PdHF6 (C2/m); r²SCAN+D3(BJ); unit-cell edge length c: 5.129 Å; crystallographic density Dx: 3.991 g/cm3; mean nearest-neighbour (NN) spacing: 1.596 Å; lattice parameter β (conventional cell): 117.6 deg
ZrNb2Mn (P4/mmm), +1.5% axial strain in the [110] direction; revTPSS; density of electronic states g(E) within roughly 0.2 eV on either side of the Fermi level: 0.960 states/eV per atom; average Fermi velocity: 3.538 10⁵ m/s
VSnO4 (Pmn21); HSE; formation energy from the elements: -2.02 eV atom⁻¹
BeZnSeTe (I-4m2); r²SCAN; formation energy from the elements: -0.64 eV atom⁻¹
LiO2Br (P42/ncm), -2.4% biaxial strain parallel to (001); rev-vdW-DF2; theoretical direct band gap: 1.088 eV
Ce2Ir3PdSi4 (P-4m2), at 5 gigapascals; HSE; theoretical band gap: 0.00 eV
cubic BaNbO3; r²SCAN; crystallographic density Dx: 6.707 g/cm3; mean nearest-neighbour (NN) spacing: 2.219 Å; unit cell dimension a: 4.099 Å; mean Nb-site bond distance (CN = 6): 2.050 Å; vs measured: a = 4.093 Å (perovskite, second of two samples, powder diffraction)
C7H9NO2S (P1); DFT-LDA (remark: doubtful); electron effective mass m*: 1.85 m₀